Computed values

| Compound | Symmetry | Case | measured | Method | Remark | Result |
|---|---|---|---|---|---|---|
| ordered Ge₁.₅Si₀.₅C | Imm2 | - | - | hybrid DFT (HSE06) | doubtful: it includes the strain energy of another functional's geometry | heat of formation 0.98 eV per atom |
| strontium magnesium sulfide (Sr₄MgS₅) | I4/mmm | - | - | OFR2 | - | harmonic mean of the directional hole effective masses 0.675 m_0 |
| YTaO4 | P21 | - | YTaO4 (phase not stated): density = 7.5 g/cm³ (Nb-activated phosphor) | DFT (r2SCAN) | - | density 7.770 g/cm^3; average distance from each atom to its closest neighbor 2.039 Å; lattice constant a 5.157 Å; b-axis lattice constant 5.193 Å; c-axis length 5.373 Å; lattice angle β of the conventional cell 97.41 ° |
| Ni-Ga-Sn-Al compound Ni₂GaSnAl | P2/m | - | - | optB88-vdW | - | DOS near EF (about ±0.4 eV) 0.264 states/eV per atom |
| CsSnI₂Br | Pmmm | initial space group P21/m | - | DFT-PBEsol | - | volume per atom 42.1 Å³/atom |
| yttrium tantalum oxide (Y₃TaO₇) | Cmcm | (010) biaxial strain, ε = -2% | - | hybrid DFT (HSE06) | - | calculated bandgap 5.01 eV |
| SrTl₂Se₂O₈ | R3̄m | - | - | SOGGA | - | heat of formation -1.25 eV per atom |
| C₄H₉PO₄Te | Pc | - | - | mBEEF | - | calculated bandgap 3.49 eV |
| CsRbNiBr5 | Imm2 | - | - | hybrid DFT (HSE06) | - | heat of formation -1.30 eV per atom |
| ScOI | C2/m | (100) biaxial strain, ε = -3% | - | r²SCANh | - | calculated bandgap 2.86 eV |
| LiAgSO4 | I-4 | - | - | MACE-MPA-0 (machine-learned potential) | - | elastic constant C44 11.15 GPa; ν (Hill average) 0.381; polycrystalline longitudinal sound velocity 4.003 km s⁻¹; polycrystalline shear wave velocity 1.758 km s⁻¹; θD^el 240.6 K |
| Ag2ZnSiSSe3 | Cm | +2.4% biaxial strain in the (001) plane | - | DFT-PBEsol | - | CBM effective mass 0.10 m_0 |
| Co-Cu compound Co₅Cu₃ | R3̄m | - | - | PBEsol+DMFT | - | calculated bandgap 0.00 eV |
| lithium tantalum sulfide (LiTaS₃) | Pnma | under biaxial strain of +3% in the (010) plane, other dimensions fixed | - | DFT (r2SCAN) | - | average distance from each atom to its closest neighbor 2.336 Å; shortest center-to-vertex distance in the Li coordination polyhedron 2.551 Å; maximum first-shell Li–neighbour separation r_max 2.565 Å |
| RhRu7 | Fm-3m | - | - | DFT-PBEsol | - | DOS near EF (about ±0.2 eV) 0.996 states/eV per atom |
| GeSc₂HfO₆ | P6̄m2 | - | - | vdW-DF-cx | - | DOS near EF (about ±0.2 eV) 0.173 states/eV per atom |
| B₇As₃Sb₄ | R3 | (0001) biaxial strain, ε = -3.6% | - | DFT (r2SCAN) | - | harmonic mean of the directional hole effective masses 0.231 m_0; mean in-plane normal stress in the tension-positive convention -13.13 GPa |
| tantalum magnesium nitride (Ta₃MgN) | Cmcm | - | - | MACE-MPA-0 (machine-learned potential) | - | bulk modulus K 166 GPa |
| U-Cu-Sn compound UCuSn | P6₃/mmc | (0001) biaxial strain, ε = +2% | - | CHGNet 0.3.0 (machine-learned potential) | - | volume per atom 19.7 Å³/atom |
| Pd-Al compound Pd₂Al₃ | P6₃/mmc | - | - | MS0 | - | heat of formation -0.66 eV per atom |
| Na4CdAs2 | R-3m | +2.4% biaxial strain in the (0001) plane | - | optB88-vdW | - | volume per atom 29.4 Å³/atom |
| lutetium vanadium bismuth oxide (LuVBiO) | Pmma | - | - | PBEsol+DMFT | - | maximum long-time d-shell magnetic moment in the paramagnetic phase 3.030 Bohr magnetons; instantaneous d-shell moment (maximum over sites) 3.210 Bohr magnetons |
| Ba-Y-Cu-Sn compound BaYCu₂Sn₂ | P3̄m1 | - | - | AM05 | - | volume per atom 24.7 Å³/atom |
| ScSiSe₃ | P3̄1m | - | - | PET-OMAD-S+D3(BJ) (machine-learned potential) | - | bulk modulus K 42 GPa |